Computed values

La6As5Te in C2/m, No. 12
functional: PBEsol
bulk modulus: 70 GPa

dysprosium nickel germanide (DyNiGe2) in Cmcm, No. 63, (131) face
functional: RPBE
adsorption energy of H by RPBE: -0.04 eV
adsorption energy of S by RPBE: -1.44 eV
adsorption energy of H less that of S by RPBE: 1.40 eV